Simulation summary

At the r2SCAN level, orthorhombic Ca2ReH7 (calcium rhenium hydride) [No. 44] shows a frequency of the highest optical mode at q = 0 neglecting LO–TO splitting of 2137 cm-1, a lowest optical phonon frequency of 85 cm-1 and a ν(H) for oscillation in unison with its own images of 1229 cm-1. At the an optimally tuned hybrid (PBE-based, with a spin-orbit correction) level, rhombohedral Sr3SnS4 (strontium tin sulfide) [No. 160] shows a calculated lowest direct band gap minus fundamental band gap from the optimally tuned hybrid of 0.00 eV. According to r2SCAN, cubic LiMgIrH6 (lithium magnesium iridium hydride) [No. 216] has a D_calc of 5.31 g/cc, a formation energy with respect to competing phases of -34 meV/atom and a cohesive energy of 3.20 eV atom⁻¹. At the the Wannier-Mott model (on r²SCAN's masses and permittivity) level, orthorhombic K2PtTe2 (potassium platinum telluride) [No. 71] shows a Wannier-Mott exciton radius of 6.6 Å and a Wannier-Mott exciton binding energy of 0.181 eV. At the r2SCAN level, tetragonal Sr2ZnO2Cl2 [No. 139] shows an ε∞ (r2SCAN) of 3.54. At the r2SCAN level, orthorhombic Ra5Ac intermetallic [No. 65] shows an E_form of 0.07 eV atom⁻¹. At the r²SCAN+rVV10 level, orthorhombic nickel(II) chromate [No. 63] shows an E_form of -1.69 eV atom⁻¹. At the r2SCAN level, monoclinic LiSr2Ge6 (lithium strontium germanide) [No. 8] shows a magnetic moment per atom of 0.00 μ_B/atom. At the PBEsol level, cubic Nb3TcH8 (niobium technetium hydride) [No. 221] shows a ξ0 (clean limit) of 657 nm, a twice the first moment of the Eliashberg function α²F(ω) of 1393 meV², a superconducting gap variation over the Fermi surface of 58 %, an intrinsic London penetration depth of 46 nm and a logarithmically averaged phonon energy ħω_log of 24.7 meV. According to r²SCAN+rVV10, rhombohedral SbIO6 [No. 148] has a volume of 11.4 Å³ per atom. According to r²SCAN, of the electrons alone, at long wavelengths, monoclinic NaBiSn2Te4 (sodium bismuth tin telluride) [No. 12] has a birefringence Δn of 0.890 and an optical refractive index of 5.183. According to r2SCAN, tetragonal ScNi2P2 (scandium nickel phosphide) [No. 139] has a D_calc of 5.77 g/cc, a formation energy with respect to competing phases of 6 meV/atom, a cohesive energy of 5.03 eV atom⁻¹ and an electronic density of states at the Fermi level N(EF) of 0.28 per eV per atom.